DFT results

CH2 adsorbed on Ru(0001)-(2×2)-O with 0.25 ML O in hcp hollows, coverage 0.99 per nm², intact by RPBE -> shortest bond from adsorbate C to surface Ru 2.05 Å
benzotriazole adsorbed on bare RuAl(110), coverage 1.00 per nm², intact by r²SCAN+rVV10 -> shortest bond from adsorbate C to surface Ru 2.18 Å, shortest bond from adsorbate N to surface Ru 2.13 Å, largest change in N-N bond length on adsorption 0.080 Å, largest change in C-C bond length on adsorption 0.060 Å, largest change in C-N bond length on adsorption -0.011 Å